Calculated properties

Crystal; Space group; Method; Result
CuYNa2Se3; P63/mmc; HSE06; "theoretical least direct gap 1.50 eV; density 4.33 g/cm³; energy above competing phases 21 meV/atom"
(C2H8N)2(Br2)Br2; C2/m; r²SCAN+rVV10; volume 12 Å³/atom
InPrTe2; R-3m; PBE; "density 5.80 g/cm³; energy above competing phases 8 meV/atom; states at Fermi level 0.01 per eV per atom"
PtLaGe; P-6m2; r²SCAN; volume 23 Å³/atom
hollandite Mn4NaO8; -; r²SCAN+U; magnetic moment 1.0 μB/atom
NiBaSb2; Pmma; r²SCAN; volume 31 Å³/atom
SnRuMg2; F-43m; r²SCAN; magnetic moment 0.0 μB/atom
MgZn3Te4; P-43m; r²SCAN; volume 30 Å³/atom